{"compound": "monoclinic zirconia", "space_group": "No. 14", "system": "(N_{O} + Ta_{Zr}) complex, charge +1, spin 1/2, on the O site with 3 Zr at a mean 2.09 Å, about C1 symmetry, nucleus: O with 1 Ta at 2.20 Å and 3 Zr at 2.20 to 2.30 Å, 2.84 Å from the atom with the most spin", "method": "r2SCAN on HSE06 geometries", "remark": "this charge is never the stable one", "¹⁷O quadrupolar coupling constant CQ [MHz]": -1.74, "local spin population from Voronoi analysis [electrons]": 0.024}
{"compound": "amorphous gallium-zinc oxide (1:5 Ga:Zn)", "system": "Ga atom (bonded to 4 O; 3.58 Å from the defect) at an O vacancy holding one H (charge -1; as H on metal; the missing O was bonded to 4 Zn; nearest metals Zn at 1.6 Å, Zn at 1.7 Å, Zn at 1.7 Å, Zn at 2.2 Å and Zn at 3.5 Å)", "method": "HSE06 on r2SCAN geometries", "remark": "such values missed their lab check; a learned potential made the glass; metals trap two of the electrons, and in HSE06 such forms are almost never as stable as charge +1", "⁷¹Ga QCC (C_Q) [MHz]": 11.7}
{"compound": "HI adsorbed on the H-precovered Al-terminated θ-CuAl2(001) surface (19.2 H atoms/nm²)", "system": "A = 1.46 nm²", "method": "rev-vdW-DF2", "remark": "the surface itself rearranges", "I–H bond length in the adsorbate [Å]": 1.63}
{"compound": "bare Ge(100) p(2×2) surface with tilted dimers", "system": "intact adsorbed AlMe2(OiPr), θ = 0.78 nm⁻²", "method": "r2SCAN on r2SCAN+rVV10 geometries", "vacuum level with the adsorbate relative to that of the adsorbate-free surface [eV]": -0.26}
{"compound": "clean (010) surface of β-Ga2O3", "system": "surface Ga atom (bonded to 3 O, and to F of the adsorbate; 0.1 Å above the adsorbate-free surface's top heavy atom) beside reacted WF6 (split into F5W (on Ga and O) and F (on Ga)), θ = 0.73 nm⁻²", "method": "PBEsol ΔSCF on r2SCAN+rVV10 geometries", "remark": "its lab check passed, but had no case like this; the surface is metastable, as it has a lower form; its calibration, in a metal, may not carry over; other products may be lower", "binding energy Eb of the gallium 2p3/2 level with respect to the vacuum level of the surface without adsorbates (calibrated to one measured line) [eV]": 1122.33}
{"compound": "bond-breaking step N2O* → N2* + O* on oxygen-precovered molybdenum (110), 10.7 O nm⁻²", "system": "A = 1.12 nm²", "method": "harmonic transition-state theory on RPBE//rev-vdW-DF2", "remark": "the layer rearranges into a higher form than its reference, and a lower one may exist; an adsorbed state may be short-lived; it may split as it lands; the layer has a lower arrangement that the search missed", "log10 of the rate constant of the forward reaction in s⁻¹ at 200 °C": 11.9, "log10 of the rate constant of the forward reaction in s⁻¹ at 300 °C": 12.1, "log10 of the rate constant of the forward reaction in s⁻¹ at 400 °C": 12.3}
{"compound": "non-polar orthorhombic HfO2 (space group Pbcn) doped with 6.25 cat.% In and charge-balanced by oxygen vacancies on 1.56% of oxygen sites", "system": "epitaxial constraint: polar phase (001), biaxial strain -2%, orientation of lowest energy for this phase, 1 SQS, Hf30In2O63", "method": "r2SCAN", "remark": "not checked against measurements", "film energy relative to the polar orthorhombic phase (Pca2_1) film [meV per formula unit]": 0.5}
{"compound": "the gas-phase abstraction Cu(iPr-amd) + NH2 → Cu(CH3CH(CH3)NC(CH2)NCH(CH3)CH3) + NH3", "system": "iPr-amd: N,N'-diisopropylacetamidinate", "method": "r2SCAN-D4//ωB97X-D3(BJ)", "remark": "the same calculation in ωB97M-V missed its lab check on transition metals' reaction enthalpies", "ΔrH(298 K) [kJ/mol]": -52.8}
{"compound": "F-for-O substitution in amorphous In-Zn oxide with 1 In to every 5 Zn", "system": "O site originally coordinated by three Zn at 1.96, 1.98 and 2.00 Å and one In at 2.23 Å", "method": "HISS", "remark": "a learned potential made the glass; not checked against measurements; one site in one model", "Fermi level, counted upwards from the conduction band minimum, at which the ion takes two electrons and parts into a neutral O vacancy and a distant ion (charge +1) [eV]": 0.76}
{"compound": "a-InGaZnO (In:Ga:Zn = 2:3:1)", "system": "Ga atom (bonded to 5 O at 1.86 to 1.95 Å), quenched, defect-free, sample ID 8", "method": "r2SCAN with semicore states", "remark": "such values missed their lab check; a learned potential made the glass", "⁷¹Ga QCC (C_Q) [MHz]": 18.2}
{"compound": "α-quartz GeO2", "space_group": "P3121", "system": "N on O's site next to N on O's site, charge -1, spin 1/2, about C1 symmetry, nucleus: Ge with 3 O at 1.74 to 1.77 Å and 1 N at 1.81 Å, 1.81 Å from the atom with the most spin", "method": "r2SCAN on HSE06 geometries", "remark": "this charge is never the stable one; the isotropic part lacks core polarization", "isotropic component of the germanium-73 hyperfine tensor [MHz]": 20.9, "anisotropic ⁷³Ge hyperfine coupling constant b (A∥ = a + 2b) [MHz]": 0.58}
{"compound": "HCO on Ru(10-15) with 1.2 chd nm⁻² preadsorbed", "system": "1.69 nm² cell, chd: 1,3-cyclohexadiene", "method": "rev-vdW-DF2", "net Bader charge of the adsorbate [e]": -0.85, "change in surface work function after adsorption [eV]": -0.07, "wavenumber of the stiffest harmonic adsorbate mode [1/cm]": 1940}
{"compound": "cubic zinc-blende AlN with 16.7% of the cations substituted by Li and 16.7% by P", "system": "fully relaxed, single Al32Li8P8N48 SQS", "method": "HSE06 on r2SCAN+rVV10 geometries", "remark": "this method missed its lab check", "calculated band gap Eg (counting any defect levels) [eV]": 2.6}
{"compound": "ordered Hf0.5Zr0.5O2", "space_group": "No. 7", "system": "(Al_{Hf} + F_{O}) complex, polar orthorhombic phase, Hf and Zr in alternate (001) planes, charge +1, spin 1/2, on the O site with 2 Hf and 1 Zr at a mean 2.11 Å, about C1 symmetry, nucleus: Zr with 7 O at 2.02 to 2.43 Å, 2.43 Å from the atom with the most spin", "method": "PBEsol on HSE06 geometries", "remark": "a lower, rearranged state exists; the isotropic part lacks core polarization", "Zr-91 spin-dipolar hyperfine constant A_dip (A∥ = A_iso + 2A_dip) [MHz]": 0.34}
{"compound": "zinc-blende SiGe", "space_group": "F-43m", "system": "B on Si's site next to interstitial F, an ordered alloy, charge -1, spin 1/2, about C3v symmetry, nucleus: Si with 4 Ge at 2.40 to 2.41 Å, 5.97 Å from the atom with the most spin, mean of 6 alike", "method": "r2SCAN on HSE06 geometries", "remark": "this charge is never the stable one; probably depends on the cell's size; the isotropic part lacks core polarization", "A_iso(²⁹Si) [MHz]": -12.1, "anisotropic HF interaction constant b for ²⁹Si (defined by A∥ = a + 2b) [MHz]": -0.61}
{"compound": "4H-silicon carbide", "system": "(Mg_{Si} + O_{i}) complex, 4H, q = -2, Si site (4 × C at 1.88–1.89 Å) + C site (4 × Si at 1.88–1.90 Å)", "method": "r2SCAN", "avg. Bader charge (2 C sites, 3.1 Å from defect center) [e]": -2.75, "Si Bader charge (one atom, 3.1 Å from the defect center) [e]": 2.74, "Si Bader charge (one atom, 3.6 Å from the defect center) [e]": 2.75, "C Bader charge (one atom, 3.9 Å from the defect center) [e]": -2.75, "Si Bader charge (one atom, 3.9 Å from the defect center) [e]": 2.75}